Calculated properties

rev-vdW-DF2 run on the reaction Co(acac)3* + H* → Co(acac)2* + Hacac* on Co/Si-terminated CoSi(100) precovered with 10.2 H per nm², 1.56 nm² cell, Hacac: acetylacetone (enol), acac: acetylacetonate (remark: the barrier may be too low, as DFT didn't follow the whole path; DFT didn't follow the whole path) finished: length of the breaking Co-O bond in the transition state = 2.01 angstrom, r(O···H) of the newly forming bond in the transition structure = 1.32 angstrom, magnitude of the imaginary frequency at the transition state in the rigid-slab approximation = 1126 cm^-1, Bader charge on the adsorbate in the transition state (net) = -0.82 e, ΔZPE‡ (forward) = -0.14 eV